Computed values

## VCr3 (Fm-3m)
r²SCAN+SOC results
spin magnetisation: 0.13 T

## V5S8 (P312)
r²SCAN+rVV10 results
volume: 16.1 Å³/atom